Au<sub>2</sub>Si<sub>2</sub>Yb(100) (space group I4/mmm), thickness t = 6.4 Å by GGA-PBEsol (remark: doubtful) → electronic DOS in a window of about ±0.2 eV centered on the Fermi energy 1.836 states/eV per atom